DFT results

| formula | space group | system | theory | remark | isotropic part of the ¹¹⁵In hyperfine interaction [MHz] | anisotropic ¹¹⁵In hyperfine interaction constant b (A∥ = a + 2b) [MHz] |
|---|---|---|---|---|---|---|
| bixbyite In2O3 | Ia-3 | Al on In's site next to N on O's site, charge +2, spin 1/2, on the In site with 6 O at a mean 2.19 Å, about C1 symmetry, nucleus: In with 5 O at 2.10 to 2.17 Å, 3.04 Å from the atom with the most spin | DD-PBE0 on HSE06 geometries | the isotropic part lacks core polarization | -20.4 | 4.16 |
| cubic indium(III) phosphide | F-43m, No. 216 | As on the In site, charge +1, spin 1/2, about Td symmetry, nucleus: In with 4 P at 2.56 to 2.57 Å, 6.5 Å from the atom with the most spin, mean of 12 alike | PBEsol on HSE06 geometries | the isotropic part lacks core polarization | 20.2 | 1.04 |